Computed values

At the rVV10 level, orthorhombic Cu2ZnSiSe4 shows a 50th-percentile optical transition energy of 3.767 eV.

At the G0W0+BSE level, cubic Tl2RbAsF6 (Fm-3m, #225) (in the Cs2RbAsF6 lattice) shows a 50th-percentile optical transition energy of 7.238 eV.

According to mBJ, 4H-ZnS (P63mc, #186) (+1% (11-20) biaxial strain) has a 50th-percentile optical transition energy of 7.708 eV.

At the rev-vdW-DF2 level, triclinic Te2O3F2 (P-1, #2) (under uniaxial strain of +1.2% in the [100] direction) shows a 50th-percentile optical transition energy of 6.333 eV, an energy difference ΔE with respect to the unstrained lattice of 0.076 meV per atom and a uniaxial normal stress (compression negative) of 0.413 GPa.

At the HSE06+BSE level, rhombohedral PbZrO3 (R-3c, #167) (+3% [1-100]/[0001] shear strain) shows a 50th-percentile optical transition energy of 5.953 eV.

According to SCAN, orthorhombic K2PdF3Cl (Amm2, #38) has a 50th-percentile optical transition energy of 9.834 eV.

According to B1WC, NaCd2InS4 (Fmm2) has a 50th-percentile optical transition energy of 6.765 eV.

According to HSE06+BSE, rhombohedral NaLiTiTeO6 (R3, #146) has a 50th-percentile optical transition energy of 8.337 eV.

According to MS2, cubic HfO2 (Pa-3, #205) has a 50th-percentile optical transition energy of 8.698 eV.

According to GGA-PBEsol, orthorhombic Zn5CdGeO8 (Immm, #71) (in the Zn5CdSnO8 lattice) has a 50th-percentile optical transition energy of 7.119 eV.

At the r²SCAN level, trigonal Pb3ZnSeTe3 (P3m1, #156) shows a 50th-percentile optical transition energy of 3.890 eV.

According to r²SCAN, cubic Ba2MgSeO6 (Fm-3m, #225) (-2.4% (001) biaxial strain) has a 50th-percentile optical transition energy of 10.26 eV, an energy difference ΔE with respect to the unstrained lattice of 10.50 meV per atom and an average in-plane stress (tensile positive) of -5.564 GPa.